crystal; theory; remark; result
monoclinic ZnSiO₃ (100) covered by rhombohedral Al₂O₃ (011̄2), lattice match 2; r²SCAN+rVV10; -; "work of separation 1.53 J/m²; shortest distance across 1.90 Å; interface dipole 0.598 eV"
orthorhombic GeAsSe (001) covered by cubic MnS (100); r²SCAN+rVV10; -; "work of separation 0.502 J/m²; shortest distance across 2.90 Å; interface dipole 0.380 eV"
cubic SrTiO₃ (100) covered by hexagonal LaCu₂ (101̄1); r²SCAN+rVV10; this method failed a lab check: work of separation; work of separation 2.31 J/m²
hexagonal Dy (0001) covered by δ-NbN (100); r²SCAN+rVV10; -; "work of separation 2.74 J/m²; shortest distance across 2.30 Å; contact potential -0.188 eV"